Formula; Symmetry; Case; Method; Result
monoclinic W3Nb2TaC5; Cm, no. 8; biaxially strained by +2% in the (010) plane; DFT (PBE); density of states within about 0.4 eV of the Fermi level 0.409 states/eV per atom
BaCa2Bi2; P-3m1; -; PET-OMat-S (machine-learned potential); volume 41.6 Å³ per atom